DFT results

We ran HISS + transition-state theory with r2SCAN prefactors on O vacancy in a-InGaZnO4 (S5 (168-atom structural model)) (remark: a learned potential made the glass; not checked against measurements; corrected for the glass's own relaxation) and found that its defect diffusivity at 100 °C in charge state +2, as log10(D in cm²/s) is -17.9, its defect diffusivity at 200 °C in charge state +2, as log10(D in cm²/s) is -14.3, its defect diffusivity at 300 °C in charge state +2, as log10(D in cm²/s) is -12.1 and its defect diffusivity at 400 °C in charge state +2, as log10(D in cm²/s) is -10.5.
When interstitial hydrogen in amorphous gallium zinc oxide (Ga:Zn = 5:1) (S6 (174-atom structural model)) is calculated with HISS + transition-state theory with r2SCAN prefactors (remark: a learned potential made the glass; the activation energy is too high, to judge by measurements), the base-10 logarithm of the defect diffusivity in cm²/s at 100 °C, Fermi energy at the conduction band edge, with trapping at charge -1 is -28.6, the base-10 logarithm of the defect diffusivity in cm²/s at 200 °C, Fermi energy at the conduction band edge, with trapping at charge -1 is -22.6, the base-10 logarithm of the defect diffusivity in cm²/s at 300 °C, Fermi energy at the conduction band edge, with trapping at charge -1 is -18.7 and the base-10 logarithm of the defect diffusivity in cm²/s at 400 °C, Fermi energy at the conduction band edge, with trapping at charge -1 is -15.9.
We ran HSE06 (relaxed in HSE06) + transition-state theory with r2SCAN prefactors on interstitial H in amorphous Ga-Zn oxide (Ga:Zn = 2:1) (168-atom sample no. 6) (remark: a learned potential made the glass; the activation energy is too high, to judge by measurements; the highest saddle's energy is only estimated) and found that its defect diffusivity at 100 °C in charge state +1, as log10(D in cm²/s) is -18.7, its defect diffusivity at 200 °C in charge state +1, as log10(D in cm²/s) is -15.0, its defect diffusivity at 300 °C in charge state +1, as log10(D in cm²/s) is -12.6 and its defect diffusivity at 400 °C in charge state +1, as log10(D in cm²/s) is -10.9.
When an O vacancy in amorphous In-Ga-Zn oxide (In:Ga:Zn = 1:3:2) (168-atom sample no. 3) is calculated with HSE06 + transition-state theory with r2SCAN prefactors (remark: a learned potential made the glass; not checked against measurements), the base-10 logarithm of the defect diffusivity in cm²/s at 100 °C, Fermi energy at the conduction band edge, with trapping at charge 0 is -26.2, the base-10 logarithm of the defect diffusivity in cm²/s at 200 °C, Fermi energy at the conduction band edge, with trapping at charge 0 is -20.9, the base-10 logarithm of the defect diffusivity in cm²/s at 300 °C, Fermi energy at the conduction band edge, with trapping at charge 0 is -17.4 and the base-10 logarithm of the defect diffusivity in cm²/s at 400 °C, Fermi energy at the conduction band edge, with trapping at charge 0 is -15.0.